First-principles data

formula; symmetry; method; result
K₄MnMo₄O₁₅; P-3; r2SCAN+U; "electron DOS effective mass 19 m_e; N_c at room temperature 2.1e+21 cm⁻³; gap to the next-higher conduction band in the same spin channel 0.01 eV; valence band DOS mass 31 m_e; effective valence band density of states (300 K) 4.4e+21 cm⁻³; VB1–VB2 splitting in the spin channel of the VBM 0.00 eV"
RbLuP₂O₇; P2₁/c; DFT-r2SCAN; average volume per atom 16 Å³ per atom